1. RuCoNiSi6 (P3m1): PET-OMat-S (machine-learned potential) Voigt–Reuss–Hill shear modulus 39.75 GPa, VRH Young's modulus 109.7 GPa, elastic stiffness coefficient c11 194.2 GPa, elastic stiffness coefficient c12 116.9 GPa, elastic stiffness coefficient c13 130.9 GPa, elastic stiffness coefficient c33 221.7 GPa
2. MgZnTe2 (P-4m2): HSE06@PBE computed min. direct gap 2.245 eV